Formula, Symmetry, Case, Method, Remark, Overall reaction energy per atom removed [eV]
α-AlF3 (01-12) surface with one additional AlF3 unit on it, -, "reaction Al* + 3 F* + 2 HCl(g) → AlFCl2(g) + 2 HF(g) at the added Al atom (originally bonded to 5 F), cell area 1.92 nm²", r2SCAN+rVV10, this method missed its lab check on which materials etch, 3.95
HfF4(s), C2/c, "etch reaction HfF4(s) + 3 H(Me2amd)(g) → HfF(Me2amd)3(g) + 3 HF(g) (Me2amd = N,N'-dimethylacetamidinate)", r2SCAN+rVV10, -, 3.97
bulk HfF4, C2/c, etch reaction HfF4(s) + Htfac(g) → HfF3(tfac)(g) + HF(g) (tfac = trifluoroacetylacetonate), HSE06-D3(BJ)//r2SCAN+rVV10, only r2SCAN+rVV10 has a lab check's verdict, 2.20
GaF3(s), R-3c, etch reaction GaF3(s) + 3 HCOOH(g) → Ga(HCOO)3(g) + 3 HF(g), ωB97M-V//r2SCAN+rVV10, only r2SCAN+rVV10 has a lab check's verdict, 2.10
amorphous Al2O3 with 7.2 F per nm², -, "reaction Al* + 3 F* + 3 Hhfac(g) → Al vacancy + Al(hfac)3(g) + 3 HF(g) at a top Al atom (originally bonded to 2 O and 2 F), 1.11 nm² cell", r2SCAN+rVV10, "this method missed its lab check on which materials etch; one patch of a glass that a learned potential made; the surface is metastable, as it has a lower form", 1.77
ZnO(s), P63mc, etch reaction ZnO(s) + 2 HCl(g) + N2H4(g) → ZnCl2(N2H4)(g) + H2O(g), HSE06-D3(BJ)//r2SCAN+rVV10, only r2SCAN+rVV10 has a lab check's verdict, -1.03
β-ZrF4(100) with one added ZrF4 unit, -, "reaction Zr* + 4 F* + CH3OH(g) → ZrF3(OCH3)(g) + HF(g) at the added Zr atom (originally bonded to 6 F), 1.54 nm² cell", HSE06-D3(BJ)//r2SCAN+rVV10, r2SCAN+rVV10 missed its lab check on which materials etch, 1.96
m-HfO2(-111) chlorinated to 9.2 Cl per nm², -, "reaction Hf* + 4 Cl* + NMe3(g) → Hf vacancy + HfCl4(NMe3)(g) at a top Hf atom (originally bonded to 4 O and 3 Cl), cell area 1.31 nm²", rev-vdW-DF2//r2SCAN+rVV10, not checked against measurements; includes the strain of a crowded layer; may include a rearrangement of the surface, -0.15